Compound  Case  Functional  Remark  Result
bare ruthenium(0001)  reaction [CH3S]* + HfCl4 → Cl* + [CH3S]HfCl3 at a full inhibitor layer of methanethiol (bound by MeSH → CH3S* + ½ H2; 6.3 per nm²), 1.57 nm² cell, gas at 10 Pa  transition-state theory on rev-vdW-DF2//r2SCAN+rVV10  not checked against measurements; a higher saddle may lie on the way; from a constrained structure, not a true saddle; the separated products may be too high; with estimated vibrations  log10 of the net rate per site in s⁻¹, ignoring competing reactions (150 °C) -9.1; log10 of the net rate per site in s⁻¹, ignoring competing reactions (250 °C) -6.4; log10 of the net rate per site in s⁻¹, ignoring competing reactions (350 °C) -4.5
bare Cu(111)  reaction [C5H4N]* + Hf(NEtMe)4 → NEtMe* + [C5H4N]Hf(NEtMe)3* (Hf(NEtMe)4 = tetrakis(ethylmethylamido)hafnium) at a full inhibitor layer of pyridine (bound by pyridine → C5H4N* + ½ H2; 4.7 per nm²), less one molecule per cell,, 1.48 nm² cell, gas at 10 Pa  transition-state theory on r2SCAN+rVV10  not checked against measurements; a surface atom is drawn up, over an unknown barrier; from a constrained structure, not a true saddle; the final products' energy is unknown; with estimated vibrations  log10 of the net rate per site in s⁻¹, ignoring competing reactions (150 °C) -28.1; log10 of the net rate per site in s⁻¹, ignoring competing reactions (250 °C) -23.6; log10 of the net rate per site in s⁻¹, ignoring competing reactions (350 °C) -20.4
wurtzite CoO(0001) with 5.7 bridging OH per nm² (a model of native cobalt oxide)  reaction O-H* + Hf(NMe2)4 → O-Hf(NMe2)3* + HNMe2 (Hf(NMe2)4 = tetrakis(dimethylamido)hafnium) at a full inhibitor layer of aniline (bound by aniline + OH* → C6H6N* + H2O; 3.6 per nm²), 1.40 nm² cell, gas at 10 Pa  transition-state theory on optB88-vdW//r2SCAN+rVV10  not checked against measurements; a product has no bond to the surface, and might desorb; a surface atom is drawn up, over an unknown barrier; this method nearly closes the oxide's gap; with estimated vibrations  log10 of the net rate per site in s⁻¹, ignoring competing reactions (150 °C) -9.2; log10 of the net rate per site in s⁻¹, ignoring competing reactions (250 °C) -8.8; log10 of the net rate per site in s⁻¹, ignoring competing reactions (350 °C) -8.6
amorphous SiO2 with 4.1 OH per nm²  reaction BuCCH → C6H9* + H* (by C-H scission, opening one of the surface's Si-O bonds; BuCCH = 1-hexyne), 1.45 nm² cell, gas at 10 Pa  transition-state theory on rev-vdW-DF2//r2SCAN+rVV10  this method missed its lab check on sticking probabilities; a higher saddle may lie on the way; one patch of a glass that a learned potential made; the product can fall back, so it assumes a further step that takes 1 s; the slab has a lower form; with estimated vibrations  log10 of the net rate per site in s⁻¹, ignoring competing reactions (150 °C) -15.4; log10 of the net rate per site in s⁻¹, ignoring competing reactions (250 °C) -13.8; log10 of the net rate per site in s⁻¹, ignoring competing reactions (350 °C) -13.9; log10 of the net rate per site in s⁻¹, ignoring competing reactions (450 °C) -13.9
amorphous Si₃N₄ film surface with NH₂ and NH site densities of 4.3 and 4.3 nm⁻², respectively  reaction [C5HF6O2]* + HfCl4 → Cl* + [C5HF6O2]HfCl3 at a full inhibitor layer of hexafluoroacetylacetone (enol) (bound by Hhfac + NH2* → C5HO2F6* + NH3; 1.7 per nm²), less one molecule per cell,, 1.16 nm² cell, gas at 10 Pa  transition-state theory on rev-vdW-DF2//r2SCAN+rVV10  not checked against measurements; from a constrained structure, not a true saddle; its edge-sharing tetrahedra may be unusually reactive; one patch of a glass that a learned potential made; other bonds change too; the slab has a lower form; with estimated vibrations  log10 of the net rate per site in s⁻¹, ignoring competing reactions (150 °C) -10.1; log10 of the net rate per site in s⁻¹, ignoring competing reactions (250 °C) -5.7; log10 of the net rate per site in s⁻¹, ignoring competing reactions (350 °C) -4.0
Si(100)-(2×1) with Cl-Si-Si-Cl surface dimers (one Cl per dimer atom)  reaction BuSH → SBu* + H* (by S-H scission, opening one of the surface's Si-Si bonds; BuSH = butanethiol), 1.18 nm² cell, gas at 10 Pa  transition-state theory on r2SCAN+rVV10  this method missed its lab check on sticking probabilities; the product can fall back, so it assumes a further step that takes 1 s; with estimated vibrations  log10 of the net rate per site in s⁻¹, ignoring competing reactions (150 °C) -15.9; log10 of the net rate per site in s⁻¹, ignoring competing reactions (250 °C) -15.3; log10 of the net rate per site in s⁻¹, ignoring competing reactions (350 °C) -15.2; log10 of the net rate per site in s⁻¹, ignoring competing reactions (450 °C) -15.1
bare tungsten(110)  reaction HfCl4 → HfCl3* + Cl* at a full inhibitor layer of acetylacetone (enol) (bound by Hacac → C5H7O2* + ½ H2; 2.7 per nm²), 1.48 nm² cell, gas at 10 Pa  transition-state theory on r2SCAN+rVV10  not checked against measurements; from a constrained structure, not a true saddle; the product can fall back, so it assumes a further step that takes 1 s; the top may be a constrained point on the way into the layer; with estimated vibrations  log10 of the net rate per site in s⁻¹, ignoring competing reactions (150 °C) -12.2; log10 of the net rate per site in s⁻¹, ignoring competing reactions (250 °C) -12.5; log10 of the net rate per site in s⁻¹, ignoring competing reactions (350 °C) -12.7
amorphous HfO2 with 6.7 OH per nm²  reaction O-H* + RuCp2 → O-Ru(C5H5)* + CpH (RuCp2 = bis(cyclopentadienyl)ruthenium), 1.19 nm² cell, gas at 10 Pa  transition-state theory on HSE06-D3(BJ)//r2SCAN+rVV10  r2SCAN+rVV10 missed its lab check on sticking probabilities; one patch of a glass that a learned potential made  log10 of the net rate per site in s⁻¹, ignoring competing reactions (150 °C) -16.6; log10 of the net rate per site in s⁻¹, ignoring competing reactions (250 °C) -12.3; log10 of the net rate per site in s⁻¹, ignoring competing reactions (350 °C) -10.4; log10 of the net rate per site in s⁻¹, ignoring competing reactions (450 °C) -9.0
a-Al₂O₃ (7.2 OH/nm²)  reaction Hf(MeCp)2Me2 → Hf(MeCp)2Me* + Me* (Hf(MeCp)2Me2 = dimethylbis(methylcyclopentadienyl)hafnium), 2.22 nm² cell, gas at 10 Pa  transition-state theory on HSE06-D3(BJ)//r2SCAN+rVV10  r2SCAN+rVV10 missed its lab check on sticking probabilities; a lower path may exist; includes a surface proton's move; one patch of a glass that a learned potential made; the product can fall back, so it assumes a further step that takes 1 s; the slab has a lower form; with estimated vibrations  log10 of the net rate per site in s⁻¹, ignoring competing reactions (150 °C) -10.1; log10 of the net rate per site in s⁻¹, ignoring competing reactions (250 °C) -11.2; log10 of the net rate per site in s⁻¹, ignoring competing reactions (350 °C) -12.0; log10 of the net rate per site in s⁻¹, ignoring competing reactions (450 °C) -12.5
disordered RuO₂ adlayer on Ru(0001) with surface OH coverage of 3.8 per nm² (model of native RuOx on Ru)  reaction [C4H12NSi]* + Ru(tmm)(CO)3 → [C4H12NSi]Ru(tmm)(CO)2* + CO (Ru(tmm)(CO)3 = tricarbonyl(trimethylenemethane)ruthenium) at a full inhibitor layer of bis(dimethylamino)dimethylsilane (bound by SiMe2(NMe2)2 + H* → SiC4H12N* + C2H7N; 1.9 per nm²), less one molecule per cell,, 1.57 nm² cell, gas at 10 Pa  transition-state theory on optB88-vdW//r2SCAN+rVV10  not checked against measurements; an unconfirmed saddle; its electronic state is in doubt; one patch of a glass that a learned potential made; the separated products may be too high; with estimated vibrations  log10 of the net rate per site in s⁻¹, ignoring competing reactions (150 °C) -13.6; log10 of the net rate per site in s⁻¹, ignoring competing reactions (250 °C) -11.2; log10 of the net rate per site in s⁻¹, ignoring competing reactions (350 °C) -9.6
a-TiO₂ (4.1 OH/nm²)  reaction O-H* + MoO2(acac)2 → O-MoO(OH)(acac)2* (MoO2(acac)2 = bis(acetylacetonato)dioxomolybdenum), 1.46 nm² cell, gas at 10 Pa  transition-state theory on rev-vdW-DF2//r2SCAN+rVV10  this method missed its lab check on sticking probabilities; a higher saddle may lie on the way; a lower path may exist; a lower, reacted state exists; one patch of a glass that a learned potential made; the product can fall back, so it assumes a further step that takes 1 s; with estimated vibrations  log10 of the net rate per site in s⁻¹, ignoring competing reactions (150 °C) -7.9; log10 of the net rate per site in s⁻¹, ignoring competing reactions (250 °C) -9.3; log10 of the net rate per site in s⁻¹, ignoring competing reactions (350 °C) -10.7; log10 of the net rate per site in s⁻¹, ignoring competing reactions (450 °C) -11.6
bare molybdenum(110)  reaction CHO2* → CHO* + O* at a full inhibitor layer of HCOOH (bound by HCOOH → CHO2* + ½ H2; 7.2 per nm²), 1.54 nm² cell  transition-state theory on optB88-vdW//r2SCAN+rVV10  r2SCAN+rVV10 missed its lab check on layers' densities and losses; the product can fall back, so it assumes a further step that takes 1 s; the products may lie far above their lowest places; with estimated vibrations  log10 of the net rate per site in s⁻¹, ignoring competing reactions (150 °C) -18.0; log10 of the net rate per site in s⁻¹, ignoring competing reactions (250 °C) -14.6; log10 of the net rate per site in s⁻¹, ignoring competing reactions (350 °C) -12.3; log10 of the net rate per site in s⁻¹, ignoring competing reactions (450 °C) -10.7
bare TiSi₂ (C54) (001)  reaction Mo(cht)(CO)3 → C10H7MoO3* + H* (by C-H scission; Mo(cht)(CO)3 = tricarbonyl(cycloheptatriene)molybdenum), 1.57 nm² cell, gas at 10 Pa  transition-state theory on optB88-vdW//r2SCAN+rVV10  r2SCAN+rVV10 missed its lab check on sticking probabilities; a lower path may exist; a lower, reacted state exists; assumes that the H is carried off; includes a rearrangement of the surface; other bonds change too; the adsorbed molecule has a nearly broken bond; the slab has a lower form  log10 of the net rate per site in s⁻¹, ignoring competing reactions (150 °C) -2.5; log10 of the net rate per site in s⁻¹, ignoring competing reactions (250 °C) 0.0; log10 of the net rate per site in s⁻¹, ignoring competing reactions (350 °C) 1.7; log10 of the net rate per site in s⁻¹, ignoring competing reactions (450 °C) 2.9
bare cobalt(0001)  reaction Ru(EtCp)2 → Ru(EtCp)* + EtCp* (Ru(EtCp)2 = bis(ethylcyclopentadienyl)ruthenium) at a full inhibitor layer of butanal (bound by butanal → C4H7O* + ½ H2; 6.1 per nm²), less one molecule per cell,, 1.47 nm² cell, gas at 10 Pa  transition-state theory on r2SCAN+rVV10  not checked against measurements; from a constrained structure, not a true saddle; the final products' energy is unknown; the inhibitors move aside, over an unknown barrier; the reference layer relaxed to a lower form; with estimated vibrations  log10 of the net rate per site in s⁻¹, ignoring competing reactions (150 °C) -86.1; log10 of the net rate per site in s⁻¹, ignoring competing reactions (250 °C) -69.9; log10 of the net rate per site in s⁻¹, ignoring competing reactions (350 °C) -58.9
amorphous MoO₃, OH coverage 4.1 nm⁻² (native MoOx model)  reaction O-H* + MoF6 → O-MoF5* + HF, 1.46 nm² cell, gas at 10 Pa  transition-state theory on r2SCAN+rVV10  this method missed its lab check on sticking probabilities; a higher saddle may lie on the way; an unconfirmed saddle; an upper limit; from a constrained structure, not a true saddle; one patch of a glass that a learned potential made  log10 of the net rate per site in s⁻¹, ignoring competing reactions (150 °C) -7.8; log10 of the net rate per site in s⁻¹, ignoring competing reactions (250 °C) -6.3; log10 of the net rate per site in s⁻¹, ignoring competing reactions (350 °C) -5.3; log10 of the net rate per site in s⁻¹, ignoring competing reactions (450 °C) -4.5
clean (100) surface of TiN  reaction Ru(dmbd)(CO)3 → Ru(dmbd)(CO)2* + CO* (Ru(dmbd)(CO)3 = tricarbonyl(2,3-dimethylbutadiene)ruthenium) at a full inhibitor layer of butylphosphonic acid (bound by BuPO3H2 → PC4H10O3* + ½ H2; 5.6 per nm²), 1.78 nm² cell, gas at 10 Pa  transition-state theory on r2SCAN+rVV10  not checked against measurements; a surface atom is drawn up, over an unknown barrier; from a constrained structure, not a true saddle; its electronic state is in doubt; the final products' energy is unknown; with estimated vibrations  log10 of the net rate per site in s⁻¹, ignoring competing reactions (150 °C) -126.4; log10 of the net rate per site in s⁻¹, ignoring competing reactions (250 °C) -102.8; log10 of the net rate per site in s⁻¹, ignoring competing reactions (350 °C) -86.7